First-principles data

Q: What does DFT-r2SCAN give for YIn2GaAl3N7 (space group Cm, no. 8)?
A: The energy of mixing from In3GaAl3N7 and Y3GaAl3N7 in the Cm structure is -2.884 meV/atom.